Computed values

Formula  Space group  Method  Remark  Result
Ra2LaBiO6  R-3, No. 148  DFT (r2SCAN)  doubtful: the cell is unstable against strain in DFT  elastic stiffness constant C11 89.36 GPa; elastic stiffness constant C12 179.4 GPa; elastic stiffness constant C13 80.40 GPa; elastic stiffness constant C33 165.6 GPa; elastic stiffness constant C44 -8.26 GPa
AgAsO2  P21/m, No. 11  DFT (r2SCAN)  doubtful: it relaxed to a cell whose proportions differ from the given one's by over 8%  me* 0.52 m_e